r²SCAN predicts that Fe<sub>6</sub>Ge<sub>2</sub>N (P4/mmm) has an interband ε2 (0.5 eV) of 56, an interband ε2 (0.75 eV) of 51, an interband ε2 (1 eV) of 36, an interband ε2 (1.25 eV) of 34, an interband ε2 (1.5 eV) of 32 and an interband ε2 (2 eV) of 23.
r2SCAN+rVV10 gives C<sub>30</sub>H<sub>24</sub>CuN<sub>6</sub>O<sub>10</sub>S<sub>2</sub> (P-1) a volume of 10.2 Å³/atom.
r²SCAN predicts that TiMnAu<sub>4</sub> (P4/mmm) has a permittivity at 633 nm (ε1) of 2.5 and a permittivity at 633 nm (ε2) of 16.
r²SCAN gives Cu<sub>6</sub>ZnAl<sub>5</sub> (Immm) a width of hyperbolic range of 0.00 eV and a mean interband ε2 from 800 to 2500 nm of 33.